DFT results

Crystal; Symmetry; Method; Formation energy from the elements [eV per atom]; experiment
Li2YSi2; P4/mmm; DFT-PBE; -0.44; -
MgTe; Pm-3m; DFT-HSE06; -0.41; MgTe (wurtzite, P63mc): formation enthalpy -209.3 kJ/mol (298 K)
RbNa5O3; P4/nmm; DFT-r2SCAN; -1.30; -
Mn3GeN; I4/mcm; DFT-r2SCAN; -0.39; -